DFT results

Formula & Symmetry & Case & Method & Result \\
\hline
ordered Cd$_{0.75}$Hg$_{0.25}$S$_{0.5}$Se$_{0.5}$ & Cm & (010) slab, 8.6 Å film & PET-OMAD-S+D3(BJ) (machine-learned potential) & γ$_{surf}$ 0.51 J m-2 \\
neodymium lanthanum telluride (NdLaTe$_{6}$) & Amm2 & 2D sheet, 1 layer & PBE+D3(BJ) & net magnetization 0.38 μB per atom \\